Calculated properties

At the r2SCAN meta-GGA level, a neutral Ge vacancy (site 3 of 3) in ordered Ge₁.₅Si₁.₅N₄ [No. 6] (28-atom cell) shows a total spin moment m_s of the cell of 4 μB and a maximum atom-resolved spin moment of 0.647 μB.